Crystal & System & Theory & Outward normal displacement Δz of MoCl$_{2}$ at 16.03 fs [angstrom] & Outward normal displacement Δz of MoCl$_{2}$ at 32.97 fs [angstrom] & Outward normal displacement Δz of MoCl$_{2}$ at 54.46 fs [angstrom] & Outward normal displacement Δz of MoCl$_{2}$ at 79.67 fs [angstrom] & Outward normal displacement Δz of MoCl$_{2}$ at 105.93 fs [angstrom] & Outward normal displacement Δz of MoCl$_{2}$ at 146.12 fs [angstrom] \\
\hline
initially bare Mo(110), then modified (added Cl: 7.2 per nm²) & recoil ejection of MoCl2 from the surface, kick along the outward normal to the group MoCl2 as a whole with ligands that it shared with its neighbours, which has 10 Mo-Mo and 4 Cl-Mo bonds to the surface and whose Mo lies 1.90 Å below the highest atom, 0.84 nm² cell at 0 K, one trajectory after a recoil of 9.827 eV & r2SCAN molecular dynamics & 0.520 & 1.01 & 1.53 & 2.05 & 2.50 & 3.05 \\